Calculated properties

MACE-MPA-0 (machine-learned potential) predicts that orthorhombic Fe4NiPtB6 [Amm2, no. 38] (1:1 superlattice) (remark: doubtful: it relaxed to a cell whose proportions differ from the given one's by over 8%) has a G<sub>VRH</sub> of 95.81 GPa, an isotropic Young's modulus in the Voigt–Reuss–Hill (VRH) scheme of 254.3 GPa and a maximum phonon frequency at Γ (simulation cell) of 724.5 cm^-1.
DFT (PBEsol) gives HgPbMg<sub>2</sub>Se<sub>4</sub> [P3m1, No. 156] ((1+1) SL) an electron band mass of 0.12 mₑ.
MACE-MPA-0 (machine-learned potential) predicts that Pt<sub>2</sub>NiPdGe<sub>2</sub>Si<sub>2</sub> [Pm, No. 6] ((1+1) SL) has a G<sub>VRH</sub> of 54.81 GPa, an isotropic Young's modulus in the Voigt–Reuss–Hill (VRH) scheme of 146.8 GPa and a maximum phonon frequency at Γ (simulation cell) of 335.4 cm^-1.
HSE06@PBE predicts that a two-dimensional (2D) nanosheet of gallium selenide (GaSe) (bilayer, parallel stacking, Se above a hollow site) has a calculated E<sub>g</sub>^dir of 2.252 eV.
PET-MAD-S 1.6 (machine-learned potential) predicts that Cd<sub>4</sub>S<sub>2</sub>TeSe [P-4m2, No. 115] ((1+1) SL) has a G<sub>VRH</sub> of 16.01 GPa, an isotropic Young's modulus in the Voigt–Reuss–Hill (VRH) scheme of 43.44 GPa, an elastic modulus C<sub>11</sub> of 77.83 GPa, an elastic modulus C<sub>12</sub> of 30.33 GPa, an elastic modulus C<sub>13</sub> of 44.06 GPa and an elastic modulus C<sub>33</sub> of 61.06 GPa.
DFT (PBEsol) predicts that CoNiAgCuSn<sub>4</sub> [Pm, No. 6] ((2+2) SL) has a ρ<sub>calc</sub> of 8.655 g/cm3, a mean nearest-neighbor separation of 2.566 Å, a cell length a of 5.215 Å, a unit-cell parameter b of 4.029 Å, a c lattice constant of 13.95 Å and a lattice angle β of the conventional cell of 90.06 deg.
LDA+SOC gives a sheet of ScSbSe2Te (two layers, turned 180°, Te over Se) a calculated E<sub>g</sub> of 0.00 eV.
DFT (PBE) gives Na<sub>2</sub>BiSbS<sub>3</sub>Te [Cm, No. 8] ((1+1) SL) a mean Bi–neighbor distance (6 nearest neighbors) of 2.949 Å and a mean Sb–neighbor distance (6 nearest neighbors) of 2.855 Å.